First-principles data

Pb₂MgO₅ [Cmcm, No. 63] by HSE06 -> calculated band gap 1.44 eV
Mg₆FeO₈ [Fm3̄m, No. 225] by HSE06 -> calculated band gap 1.27 eV
Cs₂Cu₂TiTe₄ [C222, No. 21] by HSE06 -> calculated band gap 1.56 eV
AgCdAlTe3 [Cc] by r2SCANh -> calculated band gap 1.57 eV